{"compound": "NbPt2Se6", "space_group": "P-3m1", "method": "DFT (LDA)", "near-Fermi-level density of states (DOS, window half-width ≈ 0.4 eV) [states/eV per atom]": 0.362}
{"compound": "W2Mo2TeSe7", "system": "isolated sheet", "method": "DFT-PBE", "remark": "doubtful: it includes the strain energy of another functional's geometry", "alloy formation energy referenced to the corresponding WMoTe4 and WMoSe4 sheets [meV/atom]": -6.862}